Simulation summary

crystal  space group  functional  calculated smallest direct gap [eV]  hole mass (harmonic mean over directions) [m_e]
MgCdSSe  P6₃mc, No. 186  HISS  2.776  0.500